{"formula": "zincblende GaP", "case": "point defect As_Ga, global-minimum configuration found for each charge state", "xc": "HSE06", "remark": "not checked against measurements", "change in formation energy at a hydrostatic volume change of -1.5% (charge 0) [meV]": 73, "change in formation energy at a hydrostatic volume change of +1.5% (charge 0) [meV]": -72, "change in formation energy at -2% biaxial strain in the (001) plane (charge 0) [meV]": 86, "change in formation energy at +2% biaxial strain in the (001) plane (charge 0) [meV]": -131, "change in formation energy at -1% strain under uniaxial stress along [110] (charge 0) [meV]": 14, "change in formation energy at +1% strain under uniaxial stress along [110] (charge 0) [meV]": -44}
{"formula": "amorphous HfO2 on amorphous In2O3", "case": "O atom (bonded to 2 In at 2.11 to 2.16 Å and 2 Hf at 2.20 to 2.25 Å; 2.4 Å from the defect's centre; 0.2 Å into the amorphous In2O3 from the interface) at an O vacancy (charge 0; 1.3 Å into the amorphous In2O3 from the interface) in a stack", "xc": "HSE06", "remark": "one small model of the interface", "intrinsic-atomic-orbital (IAO) charge of O (ground state) [e]": -0.81}
{"formula": "monoclinic Ga2O3", "case": "(Ca_Ga + Fe_Ga) complex, charge +1, spin 3/2, on the Ga site with 6 O at a mean 2.00 Å and the Ga site with 6 O at a mean 2.00 Å, about C1 symmetry, nucleus: Fe with 6 O at 1.74 to 1.96 Å, part of the defect and with the most spin", "xc": "PBEsol on HSE06 geometries", "remark": "the ground state is unsure", "net spin on the atom (in its Voronoi cell) [electrons]": 2.182}
{"formula": "amorphous In-Ga-O with In:Ga = 1:2", "case": "O atom (bonded to 2 In and 1 Ga; 3.76 Å from the defect) at interstitial H (charge +1; as a hydroxyl; nearest metals Ga at 2.4 Å, In at 2.6 Å, Ga at 3.1 Å, Ga at 3.2 Å and In at 3.2 Å)", "xc": "r2SCAN", "remark": "not checked against measurements; a learned potential made the glass; includes a lasting rearrangement of the glass; without the cell's charged background, about 0.2 eV higher per unit of positive charge; with the core hole its sign may differ", "initial-state O 1s binding-energy shift (relative to its element's mean in the defect-free film) [eV]": -0.05, "initial-state O 1s binding-energy shift (relative to the same atom without the defect) [eV]": 0.00}
{"formula": "gas-phase dissociation CrO2(NEtMe)2 → CrO2(NEtMe) + NEtMe", "xc": "PBE0-D3(BJ)//ωB97X-D3(BJ)", "remark": "not checked against measurements; the double hybrid and the other functionals disagree", "bond dissociation energy at 0 K [eV]": 2.22}
{"formula": "monoclinic (P21/c) ZrO2 with Sr on 6.25% of the cation sites and Nb on 12.5% of the cation sites", "case": "stress-free, one quasi-random Zr26Nb4Sr2O64 cell", "xc": "r2SCAN", "remark": "not checked against measurements", "shortest edge of the pseudocubic cell [Å]": 5.169, "middle edge of the pseudocubic cell [Å]": 5.240, "longest edge of the pseudocubic cell [Å]": 5.325}
{"formula": "Ti2AlN", "sg": "P63/mmc", "case": "Nb hopping between interstitial positions", "xc": "optB86b-vdW on r2SCAN geometries", "remark": "not checked against measurements", "migration barrier (within the (001) plane) [eV]": 0.51, "solution energy at the highest saddle (against bulk Nb) [eV]": 3.81}
{"formula": "β-Si3N4", "case": "(Al_Si + Si_N) complex, charge +1, spin 1/2, on the N site with 3 Si at a mean 1.73 Å, about C1 symmetry, nucleus: Si with 3 N at 1.70 to 1.73 Å and 1 Si at 2.21 Å, 2.21 Å from the atom with the most spin", "xc": "PBEsol on HSE06 geometries", "remark": "this charge is never the stable one; the isotropic part lacks core polarization", "isotropic ²⁹Si hyperfine coupling a [MHz]": -30.2, "axial ²⁹Si hyperfine coupling b (A∥ = a + 2b) [MHz]": -4.01}